First-principles data

Q: What does RPBE-D3//r2SCAN+rVV10 give for trimethylsiloxy-functionalized α-cristobalite SiO2(101) (2.4 OSiMe3 and 2.4 OH per nm²) with adsorbed H2 (adsorbed without dissociation, 0.61/nm²) (remark: not checked against measurements; one of several forms of this termination)?
A: The adsorption energy E_ads (negative = exothermic) is -0.13 eV.

Task: estimate the r²SCAN result for a Zn atom (bonded to 5 O; 3.80 Å from the defect) at an O vacancy holding one H (charge -1; as H on metal; the missing O was bonded to 1 In and 3 Ga; nearest metals Ga at 2.0 Å, Ga at 2.2 Å, Ga at 2.5 Å, In at 2.5 Å and In at 2.9 Å) in amorphous InGaZnO4 (remark: such values missed their lab check; a learned potential made the glass; metals trap two of the electrons, and in HSE06 such forms are almost never as stable as charge +1).
Answer: ⁶⁷Zn quadrupolar coupling constant C_Q 22.4 MHz and η (EFG) 0.87

Q: What does rev-vdW-DF2 give for CCCHCHCHCHCHO adsorbed on the Cu(111) surface (remark: this method missed its lab check)?
A: The ΔE_f (vs. CH4(g), H2O(g), H2(g)) is 9.92 eV.

Q: What does r2SCAN ΔSCF on r2SCAN+rVV10 geometries give for a surface Si atom (bonded to 4 N, and to O of the adsorbate; 1.7 Å below the adsorbate-free surface's top heavy atom) beside intact adsorbed O3 on amorphous Si3N4 bearing 4.3 NH2 groups and 4.3 NH groups per square nanometer (0.86 nm⁻² coverage) (remark: its lab check passed, but had no case like this; one small patch, and a learned potential made the glass; the surface is metastable, as it has a lower form; at best metastable, as a reacted form is lower)?
A: The silicon 2p3/2 ionisation energy referred to the adsorbate-free surface's vacuum level after calibration against a single measured line is 105.62 eV, the Si 2p3/2 CLS relative to the substrate component is 0.38 eV, the Si 2p3/2 initial-state shift vs. the substrate line is 0.36 eV and the final-state contribution to the Si 2p3/2 core-level shift relative to the substrate peak is 0.02 eV.

Q: What does HSE06 (partly with r2SCAN force constants) + T-matrix and Boltzmann transport give for substitutional Na on the Mg site in magnesium monoxide (charge -1, defect conc. 1E20 cm-3, w/o free-carrier scattering) (remark: the same calculation in r2SCAN missed its lab check on dopants that give free carriers; the defect's scattering is probably a little low)?
A: The avg. phonon-defect scattering rate (ΔIFC only, f = 2 THz) is 0.047 ns⁻¹, the avg. phonon-defect scattering rate (ΔIFC only, f = 3 THz) is 0.27 ns⁻¹, the avg. phonon-defect scattering rate (ΔIFC only, f = 4 THz) is 0.90 ns⁻¹, the avg. phonon-defect scattering rate (ΔIFC only, f = 6 THz) is 5.3 ns⁻¹, the avg. phonon-defect scattering rate (ΔIFC only, f = 8 THz) is 40 ns⁻¹ and the avg. phonon-defect scattering rate (ΔIFC only, f = 12 THz) is 82 ns⁻¹.

Q: What does scalar-relativistic r2SCAN give for the isolated neutral Cu–In diatomic system (lab energies for In on stationary Cu, classical scattering off the repulsive wall of the lowest electronic state found) (remark: not checked against measurements)?
A: The S_n at 281 eV is 562 eV Å², the S_n at 842 eV is 1070 eV Å², the S_n at 2807 eV is 1930 eV Å² and the S_n at 8421 eV is 3100 eV Å².

Q: What does r2SCAN+rVV10//rev-vdW-DF2 give for the reaction MoH2Cp2* → MoHCp2* + H* on Mo(110) precovered with 6.8 O per nm² (lateral cell area: 1.75 nm²) (remark: the same calculation in rev-vdW-DF2 missed its lab check on clean surfaces' barriers)?
A: The transition-state energy referenced to the vapour-phase reactant is -3.97 eV and the change in transition-state energy from the clean surface, with both energies relative to the gas is 0.64 eV.

Q: What does r2SCAN+rVV10 give for the ligand transfer O* + SO2Cl2 → O-SO2Cl* + Cl*, which hands Cl to a top Hf atom (originally bonded to 5 O) on bare amorphous HfO2 (1.19 nm² cell) (remark: one patch of a glass that a learned potential made)?
A: The ΔZPE of activation from the adsorbed state is -0.02 eV, the difference in zero-point vibrational energy between the transition state and the separated reactants is 0.01 eV, the ZPE correction to the adsorption energy before reaction is 0.03 eV and the ZPE(product) − ZPE(separated reactants) is 0.06 eV.